With HISS + transition-state theory with a kT/h prefactor, we obtain for model 2 of the a-HfO2/a-SiO2 interface with a nearby oxygen vacancy (2.6 Å into the amorphous HfO2 from interface 1, total charge 0, reaction: the O vacancy + H2 → 2 H on its cations) (remark: one path at one site in one model; not checked against measurements) an order of magnitude, log10(k/s⁻¹), of the forward rate with zero-point vibrational energy correction at 125 °C of 5.3 and an order of magnitude, log10(k/s⁻¹), of the forward rate with zero-point vibrational energy correction at 400 °C of 8.7.

With r²SCAN+rVV10 + transition-state theory with a kT/h prefactor, we obtain for V_O defect in the interface region of a-La2O3 on a-SiO2 (5.9 Å into the amorphous SiO2 from interface 1, total charge 0, reaction: Si-Si + H2 → Si-H + H-Si) (remark: one path at one site in one model; not checked against measurements) an order of magnitude, log10(k/s⁻¹), of the forward rate with zero-point vibrational energy correction at 125 °C of -12.7, an order of magnitude, log10(k/s⁻¹), of the forward rate with zero-point vibrational energy correction at 400 °C of -2.0, a log10 of the backward rate constant in s⁻¹, including ZPE correction, at 125 °C of -18.8 and a log10 of the backward rate constant in s⁻¹, including ZPE correction, at 400 °C of -5.6.

Calculations on a Si dangling bond (backed by three O) near the interface of SiO2 on Si0.5Ge0.5(001) strained to Si (3.6 Å into the amorphous SiO2 from interface 2, total charge 0, reaction: Si• + H2S → Si-SH + H) with RPBE + transition-state theory with a kT/h prefactor (remark: one path at one site in one model; an end point may not be fully relaxed; no saddle lies above both ends; not checked against measurements) yield an order of magnitude, log10(k/s⁻¹), of the forward rate with zero-point vibrational energy correction at 125 °C of 10.9 and an order of magnitude, log10(k/s⁻¹), of the forward rate with zero-point vibrational energy correction at 400 °C of 11.9.

Calculations on an O vacancy near the interface of SiO2 on the polar faces of Al0.25Ga0.75N (3.0 Å into the amorphous SiO2 from interface 1, the metal face, (0001), of Al0.25Ga0.75N against SiO2, total charge 0, reaction: Si-Si + H2O → Si-OH + H-Si) with r²SCAN + transition-state theory with a kT/h prefactor (remark: one path at one site in one model; may include a change elsewhere in the stack; not checked against measurements) yield an order of magnitude, log10(k/s⁻¹), of the forward rate with zero-point vibrational energy correction at 125 °C of -28.3, an order of magnitude, log10(k/s⁻¹), of the forward rate with zero-point vibrational energy correction at 400 °C of -11.2, a log10 of the backward rate constant in s⁻¹, including ZPE correction, at 125 °C of -21.5 and a log10 of the backward rate constant in s⁻¹, including ZPE correction, at 400 °C of -7.2.

With r²SCAN+rVV10 + transition-state theory with a kT/h prefactor, we obtain for V_O near the amorphous-Al2O3/SnO(001) interface (2.7 Å into the amorphous Al2O3 from interface 1, total charge 0, reaction: the O vacancy + H2 → 2 H on its cations) (remark: one path at one site in one model; not checked against measurements) an order of magnitude, log10(k/s⁻¹), of the forward rate with zero-point vibrational energy correction at 125 °C of 6.4 and an order of magnitude, log10(k/s⁻¹), of the forward rate with zero-point vibrational energy correction at 400 °C of 9.3.

Calculations on a threefold-coordinated Ge with two Si and one Ge neighbours and an unpaired dangling bond, near SiO2 on relaxed Si0.25Ge0.75(001) (0.9 Å into the Si0.25Ge0.75 from interface 1, total charge 0, reaction: Ge-H + H2O → Ge-OH + H2) with RPBE + transition-state theory with a kT/h prefactor (remark: one path at one site in one model; an end point may not be fully relaxed; the reactants have a lower arrangement; not checked against measurements) yield an order of magnitude, log10(k/s⁻¹), of the forward rate with zero-point vibrational energy correction at 125 °C of -6.2 and an order of magnitude, log10(k/s⁻¹), of the forward rate with zero-point vibrational energy correction at 400 °C of 1.8.

With HSE06 + transition-state theory with a kT/h prefactor, we obtain for a trivalent silicon center bonded to two Si and one O near the interface of (001) silicon with a SiO2 interlayer capped by HfO2 (model 2) (0.5 Å into the Si from interface 4, the lower (001) face of Si against SiO2, total charge -1, reaction: Si-H → H in one of that atom's back bonds) (remark: one path at one site in one model; a carrier stays in the bands, so the reacting atoms have another charge; this method missed its lab check) an order of magnitude, log10(k/s⁻¹), of the forward rate with zero-point vibrational energy correction at 125 °C of -12.3 and an order of magnitude, log10(k/s⁻¹), of the forward rate with zero-point vibrational energy correction at 400 °C of -1.8.

Calculations on a regular O atom near the interface of amorphous SiO2 on rutile SnO2(101) (0.8 Å into the amorphous SiO2 from interface 1, total charge +1, reaction: O-H → H on another O, sought towards the channel's middle) with r²SCAN + transition-state theory with a kT/h prefactor (remark: one path at one site in one model; a route with other bond changes is lower; not checked against measurements) yield an order of magnitude, log10(k/s⁻¹), of the forward rate with zero-point vibrational energy correction at 125 °C of -6.5, an order of magnitude, log10(k/s⁻¹), of the forward rate with zero-point vibrational energy correction at 400 °C of 1.6, a log10 of the backward rate constant in s⁻¹, including ZPE correction, at 125 °C of 2.8 and a log10 of the backward rate constant in s⁻¹, including ZPE correction, at 400 °C of 7.2.